monoclinic As2 In2 K1 O1 Rb1 in Cm, No. 8 by DFT-HSE06 => mean distance from Rb to its 2 nearest neighbours 3.160 Å, mean distance from K to its 2 nearest neighbours 2.944 Å
monoclinic As2 In2 O1 Rb2 in C2/m, No. 12 by DFT-HSE06 => mean distance from Rb to its 2 nearest neighbours 3.115 Å
orthorhombic Cu4 K3 O4 Rb1 in Imm2, No. 44 by DFT-HSE06 => mean distance from Rb to its 2 nearest neighbours 2.742 Å